Computed values

[PBEsol on HSE06 geometries] nitrided SiO2 on (001) silicon, mean line of the regular Si atoms inside the amorphous SiO2 in a stack (remark: one small model of the interface; the frozen core made Si's shifts 12% too large in test molecules): σ(ΔEB) over atoms for Si 2p (initial state) = 0.15 eV